Ti$_{2}$W$_{2}$RuCu$_{3}$ [I4mm] by vdW-DF -> formation energy 0.02 eV per atom
Cd3S2Se [I-4m2] by MACE-MPA-0 (machine-learned potential) -> formation energy -0.64 eV per atom
Fe2PtNi [I4/mmm] by DFT (PBEsol) -> density of states within about 0.2 eV of the Fermi level 0.619 states/eV per atom, mean Fermi velocity 4.317 10⁵ m/s, spin polarisation near the Fermi level -36.63 %, largest spin moment on one atom 2.694 μB
BAlN$_{2}$ [C2] by DFT (PBEsol) -> mean distance from the B site to its 3 nearest neighbours 1.488 Å